DFT results

reaction Ir(C2H4)2(Cp)* → Ir(C2H4)(Cp)* + C2H4* on Ir(211) precovered with 1.6 (Cp) per nm², 1.82 nm² of surface per periodic cell
functional: harmonic transition-state theory on rev-vdW-DF2
remark: this method missed its lab check on clean surfaces' barriers; an adsorbate's ring lies on the surface, and has nearly left its metal; may be too fast, as any rise to the separated fragments isn't counted
lg(k_fwd/s⁻¹) at 200 °C: 9.2
lg(k_fwd/s⁻¹) at 300 °C: 10.0
lg(k_fwd/s⁻¹) at 400 °C: 10.5

the reaction AlH3Cl* + NiCl* → AlH2Cl* + NiHCl* on Al-terminated Ni2Al3(10-11)
functional: harmonic transition-state theory on r2SCAN+rVV10//rev-vdW-DF2
remark: the same calculation in rev-vdW-DF2 missed its lab check on barriers
log10 k_fwd (s⁻¹ per site, unit coverages) at 200 °C: 7.0
log10 k_fwd (s⁻¹ per site, unit coverages) at 300 °C: 8.0
log10 k_fwd (s⁻¹ per site, unit coverages) at 400 °C: 8.8
log10(k_rev/s⁻¹) at 300 °C, per site at unit coverages: 8.1

the reaction SiH3F* → SiH3* + F* on Si/Ti-terminated Ti5Si3(0001)
functional: harmonic transition-state theory on optB88-vdW//rev-vdW-DF2
remark: the same calculation in rev-vdW-DF2 missed its lab check on barriers; the program warned about an electronic state; it probably has a faster way to split
lg(k_fwd/s⁻¹) at 200 °C: 9.9
lg(k_fwd/s⁻¹) at 300 °C: 10.5
lg(k_fwd/s⁻¹) at 400 °C: 10.9
log10(k_rev/s⁻¹) at 300 °C, per site at unit coverages: 0.8
log10 of the reactive sticking probability at 300 °C: 0.0

reaction Hf(CH3O)(MeCp)2(NH2)* → Hf(CH3OH)(MeCp)2(NH)* on Hf/N-terminated HfN(100)
functional: harmonic transition-state theory on rev-vdW-DF2
remark: this method missed its lab check on barriers; the barrier may be far too high, as the path may not begin at the reactant's lowest pose
lg(k_fwd/s⁻¹) at 200 °C: -17.1
lg(k_fwd/s⁻¹) at 300 °C: -11.7
lg(k_fwd/s⁻¹) at 400 °C: -8.0

elementary step SiCl4* → SiCl3* + Cl* on the Si-terminated (10-12) surface of TaSi2 at a preadsorbed Si coverage of 11.8 nm⁻², 1.53 nm² of surface per periodic cell
functional: harmonic transition-state theory on optB88-vdW//rev-vdW-DF2
remark: the same calculation in rev-vdW-DF2 missed its lab check on clean surfaces' barriers; DFT didn't follow the whole path; may be too fast, as any rise to the separated fragments isn't counted
lg(k_fwd/s⁻¹) at 200 °C: 6.2
lg(k_fwd/s⁻¹) at 300 °C: 7.2
lg(k_fwd/s⁻¹) at 400 °C: 8.0
log10 of the reactive sticking probability at 300 °C: -3.5

the reaction Al(Me-amd)* → Al* + Me-amd* on Al-terminated NiAl(100), Me-amd: N,N'-dimethylacetamidinate
functional: harmonic transition-state theory on rev-vdW-DF2
remark: this method missed its lab check on barriers
lg(k_fwd/s⁻¹) at 200 °C: 6.2
lg(k_fwd/s⁻¹) at 300 °C: 7.4
lg(k_fwd/s⁻¹) at 400 °C: 8.3
log10(k_rev/s⁻¹) at 300 °C, per site at unit coverages: 3.5

the reaction cod* + O* → cyclo[CH2CH2CHCHCH2CHCHCH]* + OH* on Rh(100), cod: 1,5-cyclooctadiene
functional: harmonic transition-state theory on r2SCAN+rVV10//rev-vdW-DF2
remark: the same calculation in rev-vdW-DF2 missed its lab check on barriers; a lower path, on which other bonds change too, may exist
log10 k_fwd (s⁻¹ per site, unit coverages) at 200 °C: 1.2
log10 k_fwd (s⁻¹ per site, unit coverages) at 300 °C: 3.3
log10 k_fwd (s⁻¹ per site, unit coverages) at 400 °C: 4.8
log10(k_rev/s⁻¹) at 300 °C, per site at unit coverages: -1.6

reaction Ni(CH2CHCH2)(Cp)* → Ni(CH2CHCH2)* + (Cp)* on Ni/Si-terminated NiSi(111) precovered with 3.5 CH3 per nm², 1.16 nm² of surface per periodic cell
functional: harmonic transition-state theory on rev-vdW-DF2
remark: this method missed its lab check on clean surfaces' barriers; the layer rearranges into a higher form than its reference, and a lower one may exist; the barrier may be far too high, as the path may not begin at the reactant's lowest pose; may be too fast, as any rise to the separated fragments isn't counted
lg(k_fwd/s⁻¹) at 200 °C: 5.8
lg(k_fwd/s⁻¹) at 300 °C: 7.0
lg(k_fwd/s⁻¹) at 400 °C: 7.8

the reaction CH2CCHCCH2* → CH2CCCCH2* + H* on Sc/Si-terminated ScSi(010) (axes c < a < b)
functional: harmonic transition-state theory on r2SCAN+rVV10//rev-vdW-DF2
remark: the same calculation in rev-vdW-DF2 missed its lab check on barriers
lg(k_fwd/s⁻¹) at 200 °C: -0.9
lg(k_fwd/s⁻¹) at 300 °C: 1.6
lg(k_fwd/s⁻¹) at 400 °C: 3.4
log10(k_rev/s⁻¹) at 300 °C, per site at unit coverages: 1.5

CHCHCHCHCO* → CCHCHCHCO* + H* on Pt(111)
functional: harmonic transition-state theory on optB88-vdW//rev-vdW-DF2
remark: the same calculation in rev-vdW-DF2 missed its lab check on barriers
lg(k_fwd/s⁻¹) at 200 °C: 7.1
lg(k_fwd/s⁻¹) at 300 °C: 8.2
lg(k_fwd/s⁻¹) at 400 °C: 9.0
log10(k_rev/s⁻¹) at 300 °C, per site at unit coverages: 7.3

the reaction RuO4* → RuO3* + O* on Ru(10-15) precovered with 8.9 NH per nm², 1.35 nm² cell
functional: harmonic transition-state theory on optB88-vdW//rev-vdW-DF2
remark: the same calculation in rev-vdW-DF2 missed its lab check on clean surfaces' barriers; the layer rearranges into a higher form than its reference, and a lower one may exist; no saddle, as the path falls straight to the products; may be too fast, as any rise to the separated fragments isn't counted; further bonds break past the saddle
lg(k_fwd/s⁻¹) at 200 °C: 8.8
lg(k_fwd/s⁻¹) at 300 °C: 9.4
lg(k_fwd/s⁻¹) at 400 °C: 9.9
common logarithm of the reaction probability per surface collision from the gas phase at 300 °C, layer blocking not included: 0.0

CH3CCHC(CH2)O* → CH2CCHC(CH2)O* + H* step on a η2-CuAl(001) slab with Al/Cu termination, Miller indices referred to axes b < c < a
functional: harmonic transition-state theory on optB88-vdW//rev-vdW-DF2
remark: the same calculation in rev-vdW-DF2 missed its lab check on barriers
lg(k_fwd/s⁻¹) at 200 °C: -2.0
lg(k_fwd/s⁻¹) at 300 °C: 0.4
lg(k_fwd/s⁻¹) at 400 °C: 2.2
log10(k_rev/s⁻¹) at 300 °C, per site at unit coverages: 3.0